CrFe2Pt (I-4m2) | DFT (PBEsol) (remark: doubtful) | incompressibility: 196 GPa
BaLuTe2Cl (P4/mmm) | DD-PBE0 | theoretical minimum direct energy gap: 2.036 eV
Cu4Pb2SeSTe4 (Cm) | HSE06 hybrid DFT | theoretical E_g: 0.00 eV
TaCu4Al3 (P4/mmm) | HSE06 hybrid DFT | theoretical E_g: 0.00 eV